Computed values

[HSE06 hybrid DFT] α-cristobalite germanium(IV) oxide in P4₁2₁2, W replacing Ge, 1 in 8 (remark: doubtful: it includes the strain energy of another functional's geometry): substitution energy = 1.96 eV